First-principles data

crystal & system & theory & remark & result \\
\hline
amorphous TiO$_{2}$ with 4.1 OH/nm² & reaction MoO2Br2 → MoO2Br* + Br*, in-plane cell area 1.46 nm² & r²SCAN+rVV10 & one patch of a glass that a learned potential made & r(Mo–O) for the bond formed, product structure 2.01 angstrom; r(Br–Ti) for the bond formed, product structure 2.50 angstrom \\
Si-CH$_{3}$-terminated amorphous SiO$_{2}$ (4.1 groups per nm²) & reaction MoCl5 → MoCl4* + Cl* (opening one of the surface's Si-O bonds), in-plane cell area 1.45 nm² & r²SCAN+rVV10 & may include the release of crowding strain; one patch of a glass that a learned potential made; the slab may have a lower form & r(Mo–O) for the bond formed, product structure 1.80 angstrom; r(Cl–Si) for the bond formed, product structure 2.05 angstrom \\
hydroxylated monoclinic ZrO$_{2}$ ($\bar{1}$11) surface with a bridging OH density of 4.5 nm⁻² & reaction O-H* + MoO2Br2 → O-MoO2Br* + HBr, in-plane cell area 1.33 nm² & r²SCAN+rVV10 & - & r(Mo–O) for the bond formed, product structure 1.78 angstrom \\
bare monoclinic HfO2(-111) & reaction MoCl5 → MoCl4* + Cl* (dissociative adsorption), 1.31 nm² cell & r²SCAN+rVV10 & - & d_Mo-O (new bond, final state) 1.75 angstrom; d_Cl-Hf (new bond, final state) 2.40 angstrom \\
amorphous Al$_{2}$O$_{3}$ with 7.2 OH/nm² & reaction O-H* + Mo(MeCp)(CO)2(NO) → O-Mo(CO)2(NO)* + MeCpH (Mo(MeCp)(CO)2(NO) = dicarbonyl(methylcyclopentadienyl)(nitrosyl)molybdenum), in-plane cell area 1.11 nm² & r²SCAN+rVV10 & one patch of a glass that a learned potential made; the slab has a lower form & r(Mo–O) for the bond formed, product structure 1.87 angstrom \\
amorphous InGaZnO$_{4}$ with 6.9 OH/nm² & reaction Mo(CO)6 → Mo(CO)5* + CO, in-plane cell area 1.16 nm² & r²SCAN+rVV10 & one patch of a glass that a learned potential made; the slab has a lower form & r(Mo–O) for the bond formed, product structure 2.27 angstrom \\
amorphous WO$_{3}$ with 4.1 OH/nm² (model of the native oxide on W) & reaction MoCl5 → MoCl4* + Cl*, in-plane cell area 1.46 nm² & r²SCAN+rVV10 & one patch of a glass that a learned potential made & r(Mo–O) for the bond formed, product structure 1.74 angstrom; r(Cl–W) for the bond formed, product structure 2.37 angstrom \\
TiN(111) covered by a complete O layer continuing the N sublattice, with H on one third of the O atoms & reaction O-H* + MoCp2H2 → O-MoH2(C5H5)* + CpH (MoCp2H2 = bis(cyclopentadienyl)dihydridomolybdenum), in-plane cell area 0.93 nm² & r²SCAN+rVV10 & - & r(Mo–O) for the bond formed, product structure 2.35 angstrom \\